First-principles data

Crystal	Symmetry	Theory	Result	observed
iridium silicide (Ir2Si)	Fm-3m, cubic	r2SCAN	density 15.52 g cm⁻³; energy above the lowest-energy combination of other phases 31 meV per atom; atomisation energy per atom 6.84 eV/atom; DOS(E_F) 0.78 per eV per atom	Ir2Si (Pnma): density 17.066 g/cm³ (X-ray)
Sb2Te3	C2/m, monoclinic	r2SCAN+rVV10	density 6.25 g cm⁻³; energy above the lowest-energy combination of other phases -31 meV per atom; atomisation energy per atom 2.75 eV/atom	Sb2Te3 (R-3m): density 6.5 g/cm³ (300 K), cohesive energy 2.53 eV per atom (heats of formation)
Fe-Co-Rh compound Fe2CoRh	Pmma, orthorhombic	r2SCAN	density 9.09 g cm⁻³; energy above the lowest-energy combination of other phases 21 meV per atom; atomisation energy per atom 5.08 eV/atom; DOS(E_F) 0.59 per eV per atom	-
sulvanite-type Cu3VTe4	-	r2SCAN	density 6.05 g cm⁻³; energy above the lowest-energy combination of other phases -49 meV per atom; atomisation energy per atom 3.48 eV/atom	-
Li-Ir compound LiIr	P-6m2, hexagonal	PBEsol	density 12.59 g cm⁻³; energy above the lowest-energy combination of other phases 9 meV per atom; DOS(E_F) 0.55 per eV per atom	-
BaAl2Sb2O7	R32	r2SCAN+rVV10	density 4.46 g cm⁻³; energy above the lowest-energy combination of other phases 28 meV per atom; atomisation energy per atom 5.51 eV/atom	-
RaAg2GeS4	I222, orthorhombic	r2SCAN	density 5.36 g cm⁻³; energy above the lowest-energy combination of other phases -32 meV per atom; atomisation energy per atom 3.77 eV/atom	-
barium magnesium tin antimonide (Ba2Mg3SnSb3)	P-3m1, trigonal	r2SCAN	density 4.64 g cm⁻³; energy above the lowest-energy combination of other phases 0 meV per atom; atomisation energy per atom 3.15 eV/atom; DOS(E_F) 0.01 per eV per atom	-